Simulation summary

At the the static χ⁽²⁾, static, by perturbation theory level, Cs2NaAsF6 [Fm-3m] shows a largest static d for like polarisations of 0.00 pm/V and a powder-averaged static d of 0.00 pm/V.
According to the static χ⁽²⁾, static, by perturbation theory, artroeite (PbAl(OH)2F3) has a largest static d for like polarisations of 0.00 pm/V and a powder-averaged static d of 0.00 pm/V.
At the the static χ⁽²⁾, static, by perturbation theory level, BaPb2BrF5 [P4/nmm] shows a largest static d for like polarisations of 0.00 pm/V and a powder-averaged static d of 0.00 pm/V.
At the r2SCAN, static, by perturbation theory level, Te2SO7 [Pmn21] shows a largest static d for like polarisations of 4.86 pm/V and a powder-averaged static d of 2.91 pm/V.
At the r2SCAN, static, by perturbation theory level, Ag2Al2Te3S [C2] shows a largest static d for like polarisations of 37.24 pm/V and a powder-averaged static d of 23.59 pm/V.